First-principles data

Compound; System; Functional; Remark; Result
AlN:B (16.7 cat%), layered hexagonal structure with the layers fixed flat; on a wurtzite-phase (0001) template at +1% epitaxial strain, single quasirandom Al40B8N48 supercell; r2SCAN+rVV10; not checked against measurements; relative energy with respect to the wurtzite film 326.9 meV per formula unit
atomic F adsorbed on Ni-terminated δ-Ni2Si(100) (axes b < a < c); -; RPBE//rev-vdW-DF2; the same calculation in rev-vdW-DF2 missed its lab check; "adsorption energy (negative values indicate binding) -4.26 eV; formation energy w.r.t. HF(g) + H2(g) -0.58 eV"
clean a-InGaZnO4 slab; "surface Zn atom (bonded to 3 O, and to Cl of the adsorbate; 1.7 Å below the adsorbate-free surface's top heavy atom) beside reacted SiHCl3 (split into Cl2HSi (on O and Zn) and Cl (on Ga)), surface coverage 0.86 nm⁻²"; r2SCAN ΔSCF on r2SCAN+rVV10 geometries; "its lab check passed, but had no case like this; one small patch, and a learned potential made the glass; other products may be lower"; "ΔBE(Zn 2p3/2) vs. the substrate peak 0.48 eV; Zn 2p3/2 core-level shift excluding final-state screening, relative to the same line of the substrate 0.40 eV; final-state contribution to the Zn 2p3/2 core-level shift relative to the substrate peak 0.08 eV"
NH2/NH-terminated a-Si3N4 (4.3 NH2 nm⁻², 4.3 NH nm⁻²); "F atom (bonded to Si; F-Si 1.60 Å; one of 3 alike) of intact adsorbed SiF4, surface coverage 0.86 nm⁻²"; HSE06 ΔSCF on r2SCAN+rVV10 geometries; "not checked against measurements; one small patch, and a learned potential made the glass; the surface is metastable, as it has a lower form; at best metastable, as a reacted form is lower"; F 1s binding energy shift relative to F bonded to Si in gas-phase SiF4 -4.10 eV